First-principles data

| compound | system | theory | remark | energy of the final configuration relative to an isolated uncharged passivated centre and one HF molecule in vacuum [eV] |
|---|---|---|---|---|
| a Si dangling bond (backed by two O and one Si) near the interface of SiO2 on Si(111) | 1.4 Å into the amorphous SiO2 from interface 1, total charge 0, reaction: Si-H + HF → Si-F + H2 | r2SCAN | one path at one site in one model; the products have a lower arrangement; not checked against measurements | -1.11 |